Computed values

(100) Ta₂Mo surface (C2/m), t_film = 8.0 Å by HSE06 (remark: doubtful: it includes the strain energy of another functional's geometry) -> surface energy 3.3 J/m²
(110) Ag₄CuAl₃ surface (P2/m), t_film = 7.4 Å by PBEsol -> work function 4.6 eV
V₂CdBr₆ (C2/m) by LDA (remark: not the ground state) -> volume 25 Å³ per atom
CdZnPbGeAs₄ (I4̄) by HSE06 -> calculated band gap 0.0 eV
(112̄0) AlBiS₂ surface (R3̄m), t_film = 5.2 Å by r2SCAN -> electron affinity 4.9 eV
(100) Fe₄Co₃Pd surface (I4/mmm), t_film = 3.8 Å by HSE06 -> net magnetic moment 2.3 μB per atom
(100) Ba₂Sc₂Sb₂P surface (I4/mmm), t_film = 4.9 Å by PBEsol -> density of states within about 0.2 eV of the Fermi level 1.131 states/eV per atom
TaNbWCo9 (Amm2), neutral W-on-Co antisite (next to 8 Co, 2 Nb, 1 Ta and 1 W), 24-atom cell by TM -> density of states within about 0.4 eV of the Fermi level 0.840 states/eV per atom
BeZn₃Se₄ (P4̄3m) by WC -> calculated widest gap near the Fermi level 1.751 eV, calculated gap between filled and empty levels 1.751 eV
La2CoAlO6 (R-3), (11-20) surface, 5.4 Å film by BLYP (remark: doubtful: it includes the strain energy of another functional's geometry) -> surface energy 0.9 J/m²
Be₁₂Pd (I4/mmm) by r²SCAN+SOC -> density of states within about 0.4 eV of the Fermi level 0.151 states/eV per atom
(110) LaRhGe surface (I4₁md), t_film = 4.6 Å by HISS+SOC -> density of states within about 0.2 eV of the Fermi level 0.628 states/eV per atom